At the r2SCAN+rVV10 level, the removal of one surface atom as SiCl(g) on H-capped Si(100)-(2×1) dimer surface, one H per dimer atom, after Cl substitution of 6.8 H per square nanometre (1.18 nm² cell) (remark: not checked against measurements; an upper bound) shows a removal energy (at the easiest site found, with any ligands taken from the surface) of 6.22 eV.
According to HSE06//r2SCAN+rVV10, the removal of one surface atom as MgF2(g) on fluorinated MgO(111), with 13.1 bridging F per nm², after replacing 1.1 O per nm² by 2 F each (0.92 nm² cell) (remark: not checked against measurements; a rebuilt layer, which a real surface needn't reach; an upper bound) has a removal energy (at the easiest site found, with any ligands taken from the surface) of 3.87 eV.
According to r2SCAN+rVV10, the removal of one surface atom as AgCl(g) on Cl-covered Ag(111) at a coverage of 20.8 Cl atoms/nm², starting from the clean surface (0.86 nm² cell) (remark: not checked against measurements; a rebuilt layer, which a real surface needn't reach; an upper bound) has a removal energy (at the easiest site found, with any ligands taken from the surface) of 2.47 eV.
According to rev-vdW-DF2//r2SCAN+rVV10, the removal of one surface atom as TiCl4(g) on TiN(111), with a full layer of O in the places of the next N, after adsorbing 12.9 Cl per nm² (0.93 nm² cell) (remark: not checked against measurements; a rebuilt layer, which a real surface needn't reach; an upper bound) has a removal energy (at the easiest site found, with any ligands taken from the surface) of 0.52 eV.
At the RPBE//r2SCAN+rVV10 level, the removal of one surface atom as InBr3(g) on initially clean InP(110) with 4.1 adsorbed HBr molecules per nm² (1.47 nm² cell) (remark: not checked against measurements; an upper bound) shows a removal energy (at the easiest site found, with any ligands taken from the surface) of 2.33 eV.
At the r2SCAN+rVV10 level, the removal of one surface atom as GaF3(g) on originally adsorbate-free amorphous InGaZnO₄ following oxygen-to-fluorine exchange (6.0 O removed per nm², 2 F added per O removed) (1.16 nm² cell) (remark: not checked against measurements; an upper bound; one patch of a glass that a learned potential made) shows a removal energy (at the easiest site found, with any ligands taken from the surface) of 4.63 eV.
At the RPBE//r2SCAN+rVV10 level, the removal of one surface atom as SiF4(g) on α-cristobalite SiO₂(101) with 4.9 preadsorbed F and 3.7 subsequently adsorbed HF per square nanometer (1.63 nm² cell) (remark: not checked against measurements; a rebuilt layer, which a real surface needn't reach; an upper bound) shows a removal energy (at the easiest site found, with any ligands taken from the surface) of 1.31 eV.
According to r2SCAN+rVV10, the removal of one surface atom as SiI4(g) on Si₀.₅Ge₀.₅(100)-(2×1), one H per dimer atom, with 6.5 H per nm² then replaced by I (1.23 nm² cell) (remark: not checked against measurements; an upper bound; one random arrangement of the alloy) has a removal energy (at the easiest site found, with any ligands taken from the surface) of 4.49 eV.